Computed values

| compound | space group | case | expt. | method | remark | calculated Eg [eV] |
|---|---|---|---|---|---|---|
| cubic PtGe2 | Fm-3m, No. 225 | fixed PtSn2 cell | unstrained PtGe2 (Pnnm): band gap 0 eV (metallic, no gap) | HSE03 | - | 0.00 |
| monoclinic YHSeS | Pm, No. 6 | - | - | HSE06+D3 | - | 2.85 |
| monoclinic ordered In0.25Al0.75P0.5Sb0.5 | Cm, No. 8 | - | - | RS-DDH | - | 1.55 |
| cubic Rb3VSe4 | I-43m, No. 217 | - | - | r2SCAN+SOC | - | 1.42 |
| orthorhombic BiSbS3 | Pmn21, No. 31 | - | - | HSE06+D3(BJ) | - | 1.77 |
| orthorhombic MgHgCdS3 | Imm2, No. 44 | - | - | GGA-PBEsol | - | 0.99 |
| tetragonal ordered Cs0.5Rb0.5MgBi | P4mm, No. 99 | - | - | AK13 | - | 1.79 |
| Mn2B | I4/mcm | - | Mn2B (phase not stated): band gap 0 eV (a metal, no gap) | PBEsol+DMFT | - | 0.00 |
| monoclinic Sc2Nb2O7 | C2/m, No. 12 | - | - | HISS | doubtful | 0.98 |
| orthorhombic NbCu2 | Immm, No. 71 | - | - | HSE | - | 0.00 |
| orthorhombic Al3B2As5 | Imm2, No. 44 | +3% (100) biaxial strain, out-of-plane dimension fixed | - | r²SCAN | - | 1.02 |
| orthorhombic ordered Cd0.2Hg0.4Zn0.4S | Imm2, No. 44 | - | - | r²SCAN | - | 0.83 |
| CsScS2 | C2/c | - | - | evGW@r2SCAN | - | 5.61 |
| GeSiN2O | Cm | - | - | DD-r2SCANH | - | 6.76 |
| Mg3Zn2Cu | Cmmm | on the lattice of Mg3Au2Cu | - | r²SCAN | - | 0.00 |
| rhombohedral ZnAl4Sb4S | R3m, No. 160 | - | - | HSE | - | 1.09 |